Computed values

## α-cristobalite SiO$_{2}$ (101) with a trimethylsiloxy grafting density of 2.4 nm⁻² and a surface OH density of 2.4 nm⁻², C atom (in a molecule with no bond to the surface; bonded to 3 H and C; one of 4 alike) of intact adsorbed Zr(NEtMe)4, coverage 0.61 per nm²
PBEsol ΔSCF on r2SCAN+rVV10 geometries results
remark: its lab check passed, but had no case like this; one of several forms of this termination
C 1s core ionization energy (relative to the vacuum level of the surface with no adsorbate, calibrated using one experimental peak): 289.45 eV